formula  symmetry  system  functional  result
La6Bi3PTe2  C2/m  -  HSE06  density of states within about 0.4 eV of the Fermi level 0.299 states/eV per atom
Cu2ZnSnS3Se  Cc, #9  (001) plane strained biaxially by +3%  GGA-PBEsol  density of states within about 0.4 eV of the Fermi level 0.323 states/eV per atom; energy relative to the unstrained cell 11.61 meV/atom; mean in-plane stress, positive in tension 3.144 GPa
intermetallic AgSnBi  P4/nmm, #129  -  HSE06  density of states within about 0.4 eV of the Fermi level 0.451 states/eV per atom
nickel palladium tin antimonide (Ni6Pd2Sn3Sb)  Pmm2, #25  -  rMS-RPBEl  density of states within about 0.4 eV of the Fermi level 0.651 states/eV per atom
ZrTaMo2S8  Pmm2  -  vdW-DF-C09  density of states within about 0.4 eV of the Fermi level 0.529 states/eV per atom
intermetallic TaNb10  C2/m, #12  at 10 GPa  mTASK  density of states within about 0.4 eV of the Fermi level 1.213 states/eV per atom
intermetallic Pt4CoCuAl6  I4/mmm, #139  +1% biaxial (001) strain at constant perpendicular cell length  r²SCAN  density of states within about 0.4 eV of the Fermi level 0.344 states/eV per atom; energy relative to the unstrained cell 3.175 meV/atom; mean in-plane stress, positive in tension 3.694 GPa
intermetallic TiCu2Al  Pm-3m, #221  -  r²SCAN  density of states within about 0.4 eV of the Fermi level 0.478 states/eV per atom; spin polarisation near the Fermi level 0.57 %; largest spin moment on one atom 1.034 μB; energy relative to the Fm-3m order 95.22 meV/atom